{"compound": "InSe (0001) [P6_3/mmc]/SiO2 (001) [P4_12_12]", "method": "r2SCAN+rVV10", "work of separation per unit area [J/m²]": 0.68, "closest atomic contact across the interface [Å]": 2.16, "interfacial dipole energy [eV]": -2.41}
{"compound": "Y2C (0001) [R-3m]/CaSc2O4 (100) [Pnma]", "method": "r2SCAN+rVV10", "remark": "this method failed a lab check: work of separation", "work of separation per unit area [J/m²]": 0.78}
{"compound": "Pm-3m SmRh(100) on P21/c HfO2(10-1)", "method": "r2SCAN+rVV10", "remark": "this method failed a lab check: work of separation", "work of separation per unit area [J/m²]": 1.79}
{"compound": "Pm-3m PrCd(111) on P63/mmc Tc(0001)", "method": "r2SCAN+rVV10", "work of separation per unit area [J/m²]": 2.73, "closest atomic contact across the interface [Å]": 2.78, "Φ(PrCd) − Φ(Tc) [eV]": -1.08}
{"compound": "P4mm BaTiO3(100) on P-4m2 InGaAs2(100) [zincblende (110)]", "method": "r2SCAN+rVV10", "work of separation per unit area [J/m²]": 0.69, "closest atomic contact across the interface [Å]": 2.26, "interfacial dipole energy [eV]": -0.08}
{"compound": "P213 CoSi(111) on I4/mcm CoSn2(100)", "method": "r2SCAN+rVV10", "work of separation per unit area [J/m²]": 2.54, "closest atomic contact across the interface [Å]": 2.20, "Φ(CoSi) − Φ(CoSn2) [eV]": 0.66}
{"compound": "P63/mmc AuSn(0001) on R-3m PtCoO2(0001)", "method": "r2SCAN+rVV10", "work of separation per unit area [J/m²]": 3.80, "closest atomic contact across the interface [Å]": 2.54, "Φ(AuSn) − Φ(PtCoO2) [eV]": -0.91}
{"compound": "P63/mmc PtSn(10-10) on Fd-3m YRh2(100)", "method": "r2SCAN+rVV10", "work of separation per unit area [J/m²]": 3.19, "closest atomic contact across the interface [Å]": 2.61, "Φ(PtSn) − Φ(YRh2) [eV]": 0.85}
{"compound": "CuAu (101)/TiC (001) interface", "method": "r2SCAN+rVV10", "interface separation energy [J/m²]": 2.09, "work of adhesion (capped at twice the metal surface energy) [J/m²]": 2.09, "Young contact angle θY [degrees]": 61, "equilibrium interfacial distance d0 [Å]": 2.38}
{"compound": "C (0001) [P6_3/mmc]/SrGeTeO6 (11-22) [P312]", "method": "r2SCAN+rVV10", "remark": "this method failed a lab check: work of separation", "work of separation per unit area [J/m²]": 0.24}
{"compound": "Cu3Au (111)/KCl (110) interface", "method": "r2SCAN+rVV10", "remark": "this method failed a lab check: a work of adhesion's change between two substrates", "interface separation energy [J/m²]": 0.46, "work of adhesion (capped at twice the metal surface energy) [J/m²]": 0.46, "Young contact angle θY [degrees]": 136}
{"compound": "In (110) [I4/mmm]/La2O2Se (01-11) [P-3m1]", "method": "r2SCAN+rVV10", "remark": "this method failed a lab check: work of separation", "work of separation per unit area [J/m²]": 0.56}